LAK on r2SCAN geometries gives an O atom (bonded to 3 Ga; 2.61 Å from the defect) at an O vacancy holding one H (charge +1; as H on metal; the missing O was bonded to 3 Ga; nearest metals Ga at 1.8 Å, Ga at 1.9 Å, Ga at 2.2 Å, Ga at 3.6 Å and Ga at 3.8 Å) in amorphous In-Ga oxide (In:Ga = 1:5) (remark: such values missed their lab check; a learned potential made the glass) a quadrupole coupling C_Q of ¹⁷O of 4.92 MHz.